Calculations on an O atom (bonded to 2 Ga and 1 Zn; 3.28 Å from the defect) at an O vacancy holding two H (charge 0; as two H on metals; the missing O was bonded to 2 Ga and 1 Zn; nearest metals Ga at 1.7 Å, Zn at 1.8 Å, Ga at 2.1 Å, Ga at 3.0 Å and Ga at 3.3 Å) in a-Ga-Zn-O (cation ratio Ga:Zn = 2:1) with LAK on r2SCAN geometries (remark: such values missed their lab check; a learned potential made the glass) yield a NQCC C_Q for ¹⁷O of -4.09 MHz.

Calculations on an O atom (bonded to 2 In, 1 Ga and 1 Zn; 3.08 Å from the defect) at an O vacancy with one H 2.2 Å away (charge -1; as H on metal; the missing O was bonded to 1 In, 1 Ga and 2 Zn; the metals nearest to the vacant site are Zn at 1.4 Å, Ga at 1.5 Å, Zn at 2.0 Å, In at 2.4 Å and Zn at 3.4 Å) in a-InGaZnO (In:Ga:Zn = 4:2:3) with r²SCAN (remark: such values missed their lab check; a learned potential made the glass; it may ionize in a larger cell; metals trap two of the electrons, and in HSE06 such forms are almost never as stable as charge +1) yield a NQCC C_Q for ¹⁷O of -2.03 MHz and an asymmetry parameter of the nuclear quadrupole interaction of 0.82.

Calculations on an O atom (bonded to 2 Ga and 2 Zn; 3.83 Å from the defect) at an O vacancy with one H 2.4 Å away (charge -1; as H on metal; the missing O was bonded to 1 Ga and 2 Zn; the metals nearest to the vacant site are Ga at 1.4 Å, Zn at 1.6 Å, Zn at 1.7 Å, Ga at 3.3 Å and Ga at 3.4 Å) in a-Ga-Zn-O (cation ratio Ga:Zn = 1:1) with LAK on r2SCAN geometries (remark: such values missed their lab check; a learned potential made the glass; metals trap two of the electrons) yield a NQCC C_Q for ¹⁷O of -2.53 MHz.

With HSE06 on r2SCAN geometries, we obtain for an O atom (bonded to 1 In, 1 Ga and 1 Zn at 1.78 to 2.02 Å) in a-InGaZnO (In:Ga:Zn = 1:2:1) (melt-quench model no. 6, without defects) (remark: such values missed their lab check; a learned potential made the glass) a NQCC C_Q for ¹⁷O of 6.26 MHz.